First-principles data

clean AlN(101̄0), gain peak (mostly the rock of CH3 bonded to N; the highest in wavenumber of 3 such) in the infrared difference spectrum (after less before, reacting groups only, field normal to the surface, 20 cm-1 line width) of the step Hf(NMe2)4 → Hf(NMe2)3* + NMe2*, cell area 0.9 nm² by r²SCAN+rVV10 (remark: not checked against measurements; the product may have lower forms) -> height-matched single-line IR intensity gained per simulation cell 26 km/mol
amorphous indium-gallium oxide (2:1 In:Ga), O atom (bonded to 3 In and 1 Ga; 3.75 Å from the defect) at an O vacancy holding one H (charge -1; as H on metal; the missing O was bonded to 3 In and 1 Ga; nearest metals In at 1.9 Å, Ga at 2.1 Å, In at 2.1 Å, In at 2.6 Å and In at 3.3 Å) by r2SCAN (remark: not checked against measurements; a learned potential made the glass; the structure isn't a minimum in HSE06; it may ionize in a larger cell; metals trap two of the electrons, and in HSE06 such forms are almost never as stable as charge +1; without the cell's charged background, about 0.2 eV higher per unit of positive charge; with the core hole its sign may differ) -> initial-state contribution to the O 1s binding energy shift from the average over O atoms in the defect-free film 0.15 eV, initial-state contribution to the O 1s binding energy shift, referenced to the same atom with no defect present -0.18 eV